Simulation summary

CrMnFe2 (#71); DFT (r2SCAN); interband ε2 (0.5 eV): 22; interband ε2 (0.75 eV): 23; interband ε2 (1 eV): 28; interband ε2 (1.25 eV): 30; interband ε2 (1.5 eV): 30; interband ε2 (2 eV): 30
Ti4GaSn (C2/m); DFT (r2SCAN); interband ε2 (0.5 eV): 36; interband ε2 (0.75 eV): 30; interband ε2 (1 eV): 32; interband ε2 (1.25 eV): 31; interband ε2 (1.5 eV): 28; interband ε2 (2 eV): 23
BaPd2Zn3 (Cmcm); DFT (r2SCAN); interband ε2 (3 eV): 8.2; interband ε2 (5 eV): 4.7
Ti4MoC4 (#87); DFT (r2SCAN); interband ε2 (0.5 eV): 61; interband ε2 (0.75 eV): 41; interband ε2 (1 eV): 23; interband ε2 (1.25 eV): 18; interband ε2 (1.5 eV): 17; interband ε2 (2 eV): 17